Calculated properties

Crystal	Symmetry	Method	Result
tetragonal Al7CuLa2	P-4m2	DFT (r2SCAN)	mean La Bader volume 23.5 Å3; mean Cu Bader volume 21.1 Å3; mean Al Bader volume 19.6 Å3
orthorhombic GaMgRu	Pmmm	DFT (r2SCAN)	mean Mg Bader volume 7.4 Å3; mean Ru Bader volume 28.1 Å3; mean Ga Bader volume 19.1 Å3
triclinic As4Cu2O16Zn3	P1	DFT (r2SCAN)	mean Cu Bader volume 10.3 Å3; mean Zn Bader volume 9.7 Å3; mean As Bader volume 7.6 Å3; mean O Bader volume 14.3 Å3
Ca3AlAs3	Pnma	DFT (r2SCAN)	mean Ca Bader volume 14.5 Å3; mean Al Bader volume 8.1 Å3; mean As Bader volume 40.1 Å3
monoclinic C12H12CuN12	C2/c	r²SCAN+rVV10	mean Cu Bader volume 12.3 Å3; mean C Bader volume 9.1 Å3; mean N Bader volume 13.8 Å3; mean H Bader volume 5.6 Å3
tetragonal GaGeIr2La	P4/nmm	DFT (r2SCAN)	mean La Bader volume 20.2 Å3; mean Ir Bader volume 22.6 Å3; mean Ga Bader volume 13.8 Å3; mean Ge Bader volume 14.4 Å3
Sc10Ge3As3	P-62m	DFT (r2SCAN)	mean Sc Bader volume 13.1 Å3; mean Ge Bader volume 30.6 Å3; mean As Bader volume 29.7 Å3
orthorhombic PSbSr3	Pnma	r²SCAN+rVV10	mean Sr Bader volume 23.0 Å3; mean Sb Bader volume 66.8 Å3; mean P Bader volume 44.7 Å3